Task: estimate the r²SCAN+rVV10 result for CdCu3SbS5 [P3].
Answer: total magnetic moment per atom 0.00 μB per atom

Q: What does r²SCAN+U+rVV10 give for MoLi2P5O15 [P21/m] (remark: the magnetic order is undecided)?
A: The total magnetic moment per atom is 0.13 μB per atom.

Q: What does r²SCAN+U give for VRbF3 [P63cm]?
A: The total magnetic moment per atom is 0.00 μB per atom.

Task: estimate the r²SCAN+rVV10 result for cuprous oxide (Cu2O) [Fd-3m].
Answer: total magnetic moment per atom 0.00 μB per atom